Computed values

YHfPt$_6$ (space group P4/mmm, no. 123)
functional: WC
density of states N(E) averaged over approximately E$_F$ ± 0.2 eV: 0.467 states/eV per atom